We ran DFT (PBEsol) on tetragonal CuFeO3SSr2(100) surface (P4/nmm) (5.8 Å film) (remark: doubtful: a reported test of magnetic order or of stability may not show what is said of it) and found that its calculated band gap is 0.00 eV.

When orthorhombic As2Ga3In3Sb4 (C222) is calculated with HSE12s, the calculated band gap is 0.00 eV.

We ran hybrid DFT (HSE06) on rhombohedral InRbS2 (R-3m) and found that its calculated band gap is 2.83 eV.

When tetragonal Cu2GeMgSe4(100) surface (I-42m) (5.7 Å film) is calculated with hybrid DFT (HSE06), the calculated band gap is 2.89 eV.

We ran hybrid DFT (HSE06) on cubic Laves phase Cr2Nb and found that its calculated band gap is 0.00 eV.

When bulk Au4Al (P213) is measured, the band gap is 0 eV (a metal, no gap). We ran hybrid DFT (HSE06) on the (010) surface of Au4Al (Cmmm) (19.5 Å film) and found that its calculated band gap is 0.00 eV.

When rhombohedral FeRh4Si2(10-11) surface (R-3m) (3.5 Å film) is calculated with DFT (r2SCAN), the calculated band gap is 0.00 eV.

We ran PBEsol+DMFT on monoclinic CCrMoSi2Y2(010) surface (Cm) (3.7 Å film) and found that its calculated band gap is 0.00 eV.